DFT results

Task: estimate the HSE06-D3(BJ)//r²SCAN+rVV10 with a ωB97M-V cluster correction result for the etch step (*Ge)(*Si)(*SiCl)SiCl + HCl(g) → (*Si)(*SiCl)SiCl2 + *GeH (HCl breaking the Si-Ge back bond; Ge in place of one of the site's Si neighbours) on Cl-terminated Si(100)-(2×1) (one Cl per dimer atom) (1.18 nm² cell) (remark: r2SCAN+rVV10 missed its lab check on barriers).
Answer: activation barrier relative to the adsorbed reactants 1.87 eV, ETS (relative to separated reactants) 1.73 eV, ΔE‡_rev 1.43 eV and Ea,overall (largest value of later-state energy minus earlier-state energy) 1.87 eV

Task: estimate the HSE06-D3(BJ)//r²SCAN+rVV10 with a CCSD(T) cluster correction result for the etch step (*O)2SiF2 + CH3F(g) → (*O)SiF3 + *OCH3 (CH3F breaking the Si-O back bond; once the site has reacted with 1 HF) on α-cristobalite SiO2(101) with 4.9 single silanols per nm² (1.63 nm² cell) (remark: r2SCAN+rVV10 missed its lab check on barriers).
Answer: activation barrier relative to the adsorbed reactants 2.88 eV, ETS (relative to separated reactants) 2.46 eV and ΔE‡_rev 2.72 eV